{"formula": "gaseous RhCp(SMe2)", "case": "name: (cyclopentadienyl)(dimethyl sulfide)rhodium", "xc": "B2GP-PLYP-D3(BJ)//ωB97X-D3(BJ)", "remark": "not checked against measurements; a ground state's spin is unsure; spin-contaminated; an electronic state is unsure", "vertical electron affinity [eV]": -0.20}
{"formula": "gas-phase dissociative ionization e⁻ + SiMe2(vinyl) → SiMe2⁺ + C2H3 + 2 e⁻", "xc": "B2GP-PLYP-D3(BJ)//ωB97X-D3(BJ)", "remark": "not checked against measurements", "thermochemical threshold energy at 0 K [eV]": 10.80}
{"formula": "reactant complex of the gas-phase reaction Al(CH3CH(CH3)O)(CH3)2 + Si(NH2)(OSiH3)3 → Al(NHSi(OSiH3)3)(CH3)2 + CH3CH(CH3)OH", "case": "singlet; second reactant: a molecular model of an amino group on oxide; surface modeled: silicon oxynitride", "xc": "ωB97X-D3(BJ)", "Al-O distance (bond that the reaction breaks) [Å]": 1.77, "Al-O Mayer bond order (bond that the reaction breaks)": 0.84, "H-N distance (bond that the reaction breaks) [Å]": 1.02, "H-N Mayer bond order (bond that the reaction breaks)": 0.88, "Al-N distance (bond that the reaction forms) [Å]": 2.04, "Al-N Mayer bond order (bond that the reaction forms)": 0.56}
{"formula": "a-TiO2 slab with 4.1 surface OH per nm²", "case": "reaction O-H* + Hf(NMe2)4 → O-Hf(NMe2)3* + HNMe2 (Hf(NMe2)4 = tetrakis(dimethylamido)hafnium) at a full inhibitor layer of 3-hexyne (bound by hexyne + H* → C6H11*; 2.7 per nm²), surface cell area 1.46 nm², p = 10 Pa", "xc": "transition-state theory on optB88-vdW//r2SCAN+rVV10", "remark": "not checked against measurements; an unconfirmed saddle; one patch of a glass that a learned potential made; with estimated vibrations", "Arrhenius activation energy of the reaction from the adsorbed state (250 °C) [eV]": 0.94, "log10 of the rate constant of the reaction from the adsorbed state in s⁻¹ (250 °C)": -0.4, "log10 of the reaction probability per collision (250 °C)": -11.5}
{"formula": "molecule of O2 occupying an interstice of a low-density amorphous InGaZnO4 network (mass density 4.75 g/cm³)", "case": "void-adjacent site where it sits as triplet O2 in charge state 0, neither O bonded to a metal, EF at the CBM, relative to O2 gas", "xc": "HSE06", "remark": "a learned potential made the glass; not checked against measurements, and a related check on crystals missed; without dispersion; one site in one model; includes a lasting rearrangement of the glass", "formation energy (charge -2) [eV]": -0.39}
{"formula": "NbAl3", "sg": "I4/mmm", "case": "H bound to the Al vacancy, lowest-energy V_Al site, H coordination: 2 Nb + 2 Al, incl. E_f(V_Al), μ_H from H2(g), μ_Al from pure Al", "xc": "RPBE on rescaled r2SCAN geometries", "remark": "not checked against measurements", "solution energy (without zero-point energy) [eV]": 1.92}
{"formula": "gas-phase ion-pair formation e⁻ + Si(OH)(OMe)2 → Si(OMe)2⁺ + OH⁻ + e⁻", "xc": "r2SCAN-D4//ωB97X-D3(BJ)", "remark": "not checked against measurements", "thermochemical threshold energy at 0 K [eV]": 10.21}
{"formula": "rutile SnO2", "sg": "P42/mnm", "case": "Ti on Sn's site, charge +1, spin 1/2, about C2v symmetry, nucleus: Sn with 6 O at 2.06 to 2.09 Å, 3.73 Å from the atom with the most spin, mean of 2 alike", "xc": "PBEsol on HSE06 geometries", "remark": "the isotropic part lacks core polarization", "isotropic ¹¹⁹Sn hyperfine coupling a [MHz]": 27.2, "axial ¹¹⁹Sn hyperfine coupling b (A∥ = a + 2b) [MHz]": -0.28}
{"formula": "one Cd atom on free-standing monolayer 1H-WSe2 with two Se vacancies, one in each face and as close as they can be", "xc": "r2SCAN+rVV10", "remark": "this method missed its lab check", "binding energy (at its deepest site, against the free atom, positive if bound) [eV]": 0.36, "energy relative to the free atom (at the transition state for passing through) [eV]": 2.41, "energy relative to bulk Cd (at its deepest site) [eV]": 0.97, "energy relative to bulk Cd (at the transition state for passing through) [eV]": 3.74, "energy relative to an adatom on the pristine sheet (at its deepest site) [eV]": -0.13, "energy relative to an adatom on the pristine sheet (at the transition state for passing through) [eV]": 2.63}
{"formula": "decomposition of adsorbed CH3C(O)2CC(CH2)O to adsorbed CH3C(O)O and adsorbed CH2C(C)O on the Mo(111) surface", "xc": "optB88-vdW//rev-vdW-DF2", "remark": "the same calculation in rev-vdW-DF2 missed its lab check", "activation barrier from the adsorbed reactant [eV]": 0.52}
{"formula": "silicon (100) surface, 2×1 dimer reconstruction, with one hydrogen atom on each dimer atom", "case": "tetrakis(dimethylamido)hafnium adsorbed on a full inhibitor layer of butylphosphonic acid (bound by BuPO3H2 + H* → PC4H10O3* + H2; 5.1 per nm²), less one molecule per cell,, surface cell area 1.18 nm², p = 10 Pa", "xc": "transition-state theory on HSE06-D3(BJ)//r2SCAN+rVV10", "remark": "not checked against measurements; with estimated vibrations", "log10 of the equilibrium fractional coverage by the intact molecule, ignoring reactions (250 °C)": -9.4}
{"formula": "reaction NiCp2* → Ni(cyclo[CCHCHCHCH])(Cp)* + H* on Ni/Si-terminated NiSi(111) precovered with 2.6 H per nm²", "case": "surface cell area 1.54 nm²", "xc": "rev-vdW-DF2", "C-H distance in the transition state (breaking bond) [Å]": 1.55, "magnitude of the transition state's imaginary frequency (rigid slab) [cm-1]": 852, "net Bader charge on the adsorbate in the transition state [e]": -0.67, "zero-point correction to the forward barrier [eV]": -0.20}
{"formula": "elementary step Al(C2H5)2(CH3O)* + * → Al(C2H5)(CH3O)* + C2H5* on Al-terminated Al3Ta(110)", "xc": "RPBE//rev-vdW-DF2", "remark": "this method puts whole depositions too far uphill", "reaction energy (each species adsorbed separately) [eV]": -0.09}
{"formula": "polar o-ZrO2 with 6.25% of the cations replaced by Ga and 1.56% of the O sites left vacant as compensation", "case": "stress-free, single Zr30Ga2O63 special quasirandom structure, lowest-barrier path found without constraints for polarization reversal in 32 formula units", "xc": "LDA", "remark": "not checked against measurements", "switching barrier [meV per formula unit]": 26.4}
{"formula": "gas-phase reaction P(NEtMe)3 + H2O → P(NEtMe)2(OH) + HNEtMe", "xc": "ωB97M(2)//PBE0-D3(BJ)", "remark": "not checked against measurements", "reaction enthalpy at 298 K [kJ/mol]": -16.3}
{"formula": "zinc-blende SiGe", "case": "N_Si center, an ordered alloy, charge 0, spin 1/2, about Td symmetry, nucleus: Ge with 4 Si at 2.40 to 2.41 Å, 7.05 Å from the atom with the most spin, mean of 12 alike", "xc": "r2SCAN on HSE06 geometries", "net spin on the atom (in its Voronoi cell) [electrons]": 0.001}